1. Ta3W4N7 in P-6m2, Sn(W) (site 1 of 2), dopant: Sn, 25%: HSE06 DOS within ~0.4 eV of EF 0.219 states/eV per atom